First-principles data

Hf2Ti2N4BrCl3 (space group Pm) by PBE+D3(BJ) → mixing energy relative to HfTiN2Cl2 and HfTiN2Br2 in the P21/m structure 6.164 meV/atom